With r2SCAN+rVV10, we obtain for C on S's site beside C on S's site in the same plane in free-standing monolayer 2H-MoS2 (remark: not checked against measurements) a binding energy (neutral defects, positive if bound) of 0.04 eV.